| Compound | Symmetry | Case | Functional | Result | measured |
|---|---|---|---|---|---|
| tetragonal ordered Ta0.5Nb0.5N | I41/amd, tetragonal | - | MACE-MPA-0 (machine-learned potential) | volume 11.1 Å³ per atom | - |
| trigonal HfSi3C4 | P3m1, trigonal | at 10 GPa | PET-OMAD-S (machine-learned potential) | volume 11.1 Å³ per atom | - |
| orthorhombic TlBiI4 | Cmmm, orthorhombic | - | PBE0@PBE | theoretical band gap 2.10 eV | - |
| 10H-ZnS | - | at 1.5 GPa | GGA-PBE | lattice constant a 3.822 Å; lattice constant c 31.23 Å; density 4.095 g/cm³; mean distance to the nearest neighbour 2.341 Å; shortest distance from Zn to its first shell of neighbours 2.340 Å; longest distance from Zn to its first shell of neighbours 2.345 Å | ZnS (phase not stated) at ambient pressure: density = 4.087 g/cm³ (298 K); ZnS (wurtzite 10H, P63mc) at ambient pressure: a = 3.824, c = 31.2 Å |
| trigonal NbSiC2 | P3m1, trigonal | - | rev-vdW-DF2 | density of states within about 0.4 eV of the Fermi level 0.254 states/eV per atom | - |
| MnNbS4 | Amm2 | - | rev-vdW-DF2 | formation energy -0.91 eV per atom | - |
| 3R-NbS2 | R3m, rhombohedral | - | vdW-DF-cx | density of states within about 0.2 eV of the Fermi level 0.874 states/eV per atom; mean Fermi velocity 2.490 10⁵ m/s; Drude plasma energy (mean over directions) 3.222 eV; Drude plasma energy (in the basal plane) 3.664 eV; Drude plasma energy (along c) 2.071 eV; resistivity times mean free path, ρλ (mean over directions) 14.29 10⁻¹⁶ Ω m² | - |
| orthorhombic FeCoPdAu | Pmmm, orthorhombic | - | SevenNet-l3i5 (machine-learned potential) | bulk modulus 187 GPa | - |